Simulation summary

At the r2SCAN+rVV10 with HSE06 band edges level, Mg vacancy in Cu2MgSnTe4 in I-4 (in the growth that favours it most) (remark: further charges may be stable) shows a formation energy for EF in the middle of the band gap of 0.92 eV.

At the r2SCAN level, Ge substituting for Si paired with O substituting for C (Ge_{Si}–O_{C}) in 4H-carborundum in P6₃mc, hexagonal shows a (+1/+2) CTL above the VBM of 1.42 eV and a (0/+1) CTL above the VBM of 1.80 eV.

According to r2SCAN, the (10-11) surface of LiHg3 in P63/mmc (ending in 2 Hg over LiHg) has an outward relaxation of surface Hg atoms relative to the slab center of 0.07 angstrom.

At the r2SCAN+rVV10 with HSE06 band edges level, Gd on Cd's site in CdSe in P63mc (site 2a at 0 0 0) (remark: 4f levels left out) shows a (0/+1) CTL above the VBM of 1.54 eV and a (0/+1) CTL below the CBM of 0.02 eV.